compound; symmetry; system; method; net magnetic moment μ [μB/atom]
intermetallic MnZn(110); Pm-3m; slab thickness = 10.4 Å; DFT-PBE; 1.56